{"formula": "amorphous Ta2O5 surface bearing 4.7 OH groups per nm²", "case": "reaction O-H* + MoO2Br2 → O-MoO2Br* + HBr, 1.27 nm² cell, gas at 10 Pa", "xc": "transition-state theory on r2SCAN+rVV10", "remark": "this method missed its lab check on sticking probabilities; a lower path may exist; one patch of a glass that a learned potential made; the product isn't quite the equation's; the slab has a lower form; with estimated vibrations", "log10 kr (reverse reaction, kr in s⁻¹) at 250 °C": 11.2}
{"formula": "AlB2-type BaGa2", "case": "r2SCAN structure", "xc": "HSE06 + Boltzmann transport with a constant relaxation time", "remark": "the same calculation in r2SCAN missed its lab check on Hall coefficients for a constant mean free path; the mean Hall coefficient's sign depends on the scattering that is assumed; so anisotropic that a polycrystal's value can lie far from the mean", "ordinary RH (B ∥ a, B → 0, 295 K) [×10⁻¹⁰ m³/C]": -12.6, "ordinary part of the weak-field Hall coefficient at 295 K for H//c (RH < 0 if electron-like) [×10⁻¹⁰ m³/C]": 33.2, "ordinary RH at 295 K (low-field limit, directional average, negative if electron-like) [×10⁻¹⁰ m³/C]": 2.65}
{"formula": "C14 ZrAl2", "sg": "P63/mmc", "xc": "RPBE//rev-vdW-DF2", "ΔfH at T = 298 K within the harmonic approximation [eV atom⁻¹]": -0.531}
{"formula": "amorphous In-Ga-O with In:Ga = 2:1", "case": "O atom (bonded to 1 In and 2 Ga; 2.49 Å from the defect) at an O vacancy holding two H (charge 0; as two H on metals; the missing O was bonded to 3 In and 1 Ga; nearest metals Ga at 1.9 Å, In at 2.2 Å, In at 2.3 Å, In at 2.5 Å and In at 3.4 Å)", "xc": "r²SCAN", "remark": "such values missed their lab check; a learned potential made the glass; the sign means little, as η is near 1", "oxygen-17 quadrupolar coupling C_Q [MHz]": 3.77, "quadrupolar asymmetry parameter ηQ": 0.98}
{"formula": "diamond cubic Si", "sg": "Fd-3m", "case": "interstitial F, charge -1, atom: Si with 4 Si at 2.35 to 2.37 Å and 1 F at 2.75 Å, 2.8 Å from the defect", "xc": "PBEsol ΔSCF on r2SCAN geometries", "remark": "such values missed their lab check; one k-point can split like atoms by about 0.3 eV; the frozen core may make Si's shifts 10 to 20% too large", "ΔBE(Si 2p) vs. defect-free bulk [eV]": -0.41}
{"formula": "dissociative electron attachment to gas-phase La(NH2) giving NH2⁻ and La", "xc": "ωB97M-V//ωB97X-D3(BJ)", "remark": "not checked against measurements; an atom's spin-orbit lowering may be too small", "thermochemical onset at 0 K [eV]": 3.40}
{"formula": "corundum (Al2O3)", "case": "oxygen-site bromine, net spin 0 μB at charge +1 and 1 μB at charge 0", "xc": "r²SCAN", "remark": "one charge is never the lowest (negative U); one charge would lose its carrier to a band; from an extrapolated curve; such values missed their lab check", "Franck–Condon relaxation energy in charge state 0 after a vertical transition from charge state +1 [eV]": 2.43}
{"formula": "substitutional F on one Al site 1.1 Å below the Al-terminated Al3Ti(110) surface", "case": "F relaxes off the site", "xc": "rev-vdW-DF2", "remark": "this method missed its lab check on pure metals", "energy to replace one aluminum atom with fluorine, referred to gaseous HF less half a molecule of H2 and to solid aluminum [eV]": 0.55, "segregation energy E_seg with respect to the same type of site at a depth of 4.0 Å (negative if this site is favoured) [eV]": -1.00}
{"formula": "bare InP(110)", "case": "C atom (bonded to H and 2 C) of intact adsorbed acetylacetone (enol), coverage 0.68 per nm²", "xc": "r2SCAN+rVV10", "r(C-H) [Å]": 1.08, "minimum bond distance r_min(C–C) [Å]": 1.38, "C-C bond length (max) [Å]": 1.41, "height relative to the topmost heavy atom of the surface before adsorption [Å]": 3.0}
{"formula": "the reaction SiI3N(CH3)2* → N(CH3)2* + SiI3* on Si-terminated TiSi(210) (axes b < c < a)", "xc": "rev-vdW-DF2", "remark": "this method missed its lab check; only an estimate, as no saddle converged; further bonds break past the saddle", "ETS − EIS, with the adsorbed reactant as initial state [eV]": 0.63, "TS energy vs. gas-phase reactant [eV]": -0.74}
{"formula": "SiC* → C* + Si* on Al/Co-terminated CoAl(110)", "xc": "harmonic transition-state theory on rev-vdW-DF2", "remark": "this method missed its lab check on barriers", "200 °C forward rate constant, log10(k/s⁻¹)": 9.0, "300 °C forward rate constant, log10(k/s⁻¹)": 9.7, "400 °C forward rate constant, log10(k/s⁻¹)": 10.2, "base-10 logarithm of the per-site reverse rate constant in s⁻¹ at 300 °C and unit coverages": 4.8}
{"formula": "reaction Ti(CH3)2Cp2(g) + 2 SiH2I2(g) → TiSi2(s) + 12/5 CpH(g) + 4/5 H2(g) + 4 HI(g)", "xc": "optB88-vdW//rev-vdW-DF2", "remark": "this method missed its lab check, putting depositions too far uphill", "ΔEel for the reaction [eV]": 4.10, "reaction free energy ΔG(T = 200 °C, pi = 1 bar for each gas) [eV]": 1.13, "reaction free energy ΔG(T = 300 °C, pi = 1 bar for each gas) [eV]": 0.60, "reaction free energy ΔG(T = 400 °C, pi = 1 bar for each gas) [eV]": 0.07}
{"formula": "the aqueous cleavage of the Si-Cl bond of Si(OSiH3)3-Cl (a cluster model of SiO2 with leftover Cl) by acid hydrolysis with H3O⁺", "case": "3 further explicit waters, etchant at 1 mol/L, associative path", "xc": "B3LYP-D4/C-PCM", "remark": "this method missed its lab check; probably too high, as the hydronium must stay beside the bond", "ΔG(lower → upper point) at T = 25 °C using the barrier-determining pair from ωB97M-V [kJ mol⁻¹]": 85.5}
{"formula": "CuAu-ordered Ga0.5Al0.5As", "sg": "P-4m2", "case": "aluminum-site cobalt, an ordered alloy", "xc": "HSE06", "remark": "this method missed its lab check", "highest stable charge state [e]": 0.00, "lowest stable charge state [e]": -1}
{"formula": "CH2CNC on Ru(0001)", "xc": "rev-vdW-DF2", "net adsorbate charge (Bader partitioning of the electron density) [e]": -0.94, "work function change upon adsorption at one adsorbate per 1.02 nm² [eV]": -0.02, "highest harmonic vibrational frequency of the adsorbate [cm-1]": 3045}
{"formula": "dissociation of adsorbed BF3 into adsorbed BF2 and F on Mo(111)", "xc": "RPBE//rev-vdW-DF2", "ETS − EIS, with the adsorbed reactant as initial state [eV]": 0.25, "TS energy vs. gas-phase reactant [eV]": -0.27}
{"formula": "amorphous SiO2 with one OH group to six Si (modelled as Si36O75H6)", "case": "reaction Si-OH + HF → Si-F + H2O of one molecule with one Si-OH bond, lowest found in a search over such bonds", "xc": "PBE0-D3(BJ) on r2SCAN+rVV10 geometries", "remark": "barely checked against measurements; the glass is a bond-switching model; probably about 0.2 eV too low, to judge by coupled cluster on molecules", "energy of the activated complex relative to the free gas and the bare glass [eV]": 0.47}
{"formula": "Al(N(CH3)2)I2* → Al(N(CH3)2)I* + I* on the Al-terminated γ-TiAl(110) surface", "xc": "rev-vdW-DF2", "remark": "this method puts whole depositions too far uphill", "surface reaction energy ΔE, each adsorbate in its own cell [eV]": -0.01}
{"formula": "Si3Ge (P-4m2) with Te on 2.08% of the Si sites (7.5×10²⁰ cm⁻³)", "case": "ordered alloy, periodic array of neutral dopants, site beside 2 Si and 2 Ge, at the undoped r2SCAN lattice, site symmetry mm2", "xc": "r²SCAN", "remark": "not checked against measurements; another form is close in energy, and other methods may prefer it", "shift of the Fermi level relative to the conduction band edge due to spin-orbit coupling (rigid-band undoped host, same electron count) [eV]": 0.000}
{"formula": "antipolar Pbca Hf0.5Zr0.5O2 co-doped with 6.25% Gd and 6.25% Sc on the cation sublattice and charge-compensated by 3.12% vacancies on the O sublattice", "case": "stress-free, one quasi-random Hf14Zr14Gd2Sc2O62 cell", "xc": "HSE06 on r2SCAN+rVV10 geometries", "remark": "not checked against measurements; the polar phase is strongly distorted", "energy relative to the polar orthorhombic Pca2_1 phase [meV per formula unit]": 1.3}
{"formula": "P at the coincidence interface of Rh(111) with N-terminated TiN(111)", "case": "one solute atom per 1.00 nm², matched at 16:13 surface cells, rotated by 13.9°, TiN strained by -0.4% and -0.4%", "xc": "r²SCAN", "remark": "not checked against measurements; an idealized interface, with no sites tried inside the TiN; the host has moments that may be an artifact", "free-surface segregation energy of a solute from a substitutional site in bulk Rh to the Rh fracture surface (negative if bound) [eV]": -1.90}
{"formula": "amorphous SiO2 with 4.1 OH per nm²", "case": "C atom (in a molecule with no bond to the surface; bonded to 3 H and C) of intact adsorbed Si(nPr)(OMe)3, coverage 0.69 per nm²", "xc": "r2SCAN+rVV10", "remark": "one small patch, and a learned potential made the glass; the surface is metastable, as it has a lower form", "r(C-H) [Å]": 1.09, "d(C–C) [Å]": 1.52, "height relative to the topmost heavy atom of the surface before adsorption [Å]": -1.7}
{"formula": "interstitial F at the Σ5 (310)[001] symmetric tilt grain boundary in θ-CuAl2", "case": "one solute atom per 0.91 nm²", "xc": "PBEsol", "remark": "not checked against measurements", "change in ideal work of separation per segregant atom, Rice-Wang thermodynamic model, segregant at its most favourable site on either fracture surface (negative if embrittling) [eV]": -1.57}
{"formula": "the third transition state in the aqueous cleavage of the Si-N bond of SiF3-N(SiH3)2 (a cluster model of silicon nitride) by water (helped by H2PO4⁻)", "case": "3 further explicit waters, etchant at 1 mol/L, associative path; at this point: Si-O breaks and H transfer", "xc": "ωB97M-V/SMD//B3LYP-D4", "Wiberg bond order (WBO) of the silicon–nitrogen bond to the leaving group": 0.65, "central Si atomic charge (IAO) [e]": 1.91, "partial charge on the leaving nitrogen from intrinsic atomic orbital analysis [e]": -1.32}
{"formula": "a 4-layer stack of WS2 in AbA CaC AbA BaB stacking", "case": "sites lettered from the bottom, anions in capitals", "xc": "r2SCAN+rVV10", "interlayer gap d between layers 1 and 2 from the bottom, measured between facing atomic planes [Å]": 3.129, "interlayer gap d between layers 2 and 3 from the bottom, measured between facing atomic planes [Å]": 3.121, "interlayer gap d between layers 3 and 4 from the bottom, measured between facing atomic planes [Å]": 3.136}
{"formula": "one added water molecule (whole or as two hydroxyls) in amorphous In-Ga oxide (In:Ga = 1:1)", "case": "mean over sites beside voids", "xc": "r²SCAN", "remark": "a learned potential made the glass; not checked against measurements, and a related check on crystals missed", "energy of two hydroxyls relative to the intact molecule [eV]": -0.37}
{"formula": "the gas-phase dissociative electron attachment e⁻ + Sc(SiH3)Cl2 → ScCl2 + SiH3⁻", "xc": "CCSD(T)//ωB97X-D3(BJ)", "remark": "not checked against measurements", "thermochemical onset at 0 K [eV]": 1.31}
{"formula": "bare NiSi(010), in the setting Pnma, whose b is the shortest axis", "case": "Si atom (in Cl3Si; bonded to 3 Cl, and to Si of the surface) of reacted SiCl4 (split into Cl3Si (on Ni and Si) and Cl (on Si)), coverage 0.89 per nm²", "xc": "PBEsol ΔSCF on r2SCAN+rVV10 geometries", "remark": "its lab check passed, but had no case like this; the thin slab distorts; the surface is metastable, as it has a lower form; other products may be lower", "silicon 2p3/2 electron binding energy below the Fermi level after calibration against a single experimental peak [eV]": 101.86, "ΔBE(Si 2p3/2) vs. the substrate peak [eV]": 2.09}
{"formula": "H-containing amorphous SiBCN (8 at.% H, simulated as Si28B24N54C8H10)", "case": "reaction B-N + NH3 → B-NH2 + H-N of one molecule with one B-N bond, mean over 3 typical bonds", "xc": "r2SCAN+rVV10", "remark": "barely checked against measurements; the glass is a bond-switching model; this glass's gap and easiest reactions may be those of defects; probably about 0.2 eV too low, to judge by coupled cluster on molecules; at some sites the attacked bond doesn't fully break", "energy of the activated complex relative to the free gas and the bare glass [eV]": 1.64}
{"formula": "tetragonal (P42/nmc) Hf0.5Zr0.5O2 with Ba on 3.12% of the cation sites and compensating vacancies on 1.56% of the O sites", "case": "clamped to the polar phase's (001) plane at +1% biaxial strain, in its own lowest orientation, one quasi-random Zr16Hf15BaO63 cell", "xc": "r2SCAN+rVV10", "remark": "not checked against measurements; the tetragonal cell is distorted, and is tetragonal only on average", "short lattice constant of the pseudocubic cell [Å]": 5.093, "bpc (apc ≤ bpc ≤ cpc) [Å]": 5.100, "length of the longest pseudocubic cell edge [Å]": 5.325}
{"formula": "interstitial Mo in fluorinated silica glass (SiOF) containing 7% F", "case": "charge 0, mean over cells", "xc": "r²SCAN", "remark": "the glass is a bond-switching model; a saddle is unconfirmed", "Q_Bader(Mo) at the saddle point of the migration path [e]": 0.50, "total magnetic moment at the transition state of migration [μ_B]": 4, "shortest interatomic distance to Mo at the migration transition state [Å]": 2.28, "host strain energy at the saddle point of the hop [eV]": 1.48}
{"formula": "substitutional Ta at the Ni site of the Σ5 (310)[001] symmetric tilt grain boundary in CsCl-type NiAl", "case": "most stable site, one solute atom per 0.78 nm²", "xc": "r²SCAN", "shortest Ta-Ni distance from the solute [Å]": 2.65, "shortest Ta-Al distance from the solute [Å]": 2.65, "local magnetic moment of the Ta solute from Hirshfeld analysis [μ_B]": 0.00, "Voronoi volume of the Ta solute [Å³]": 15.0}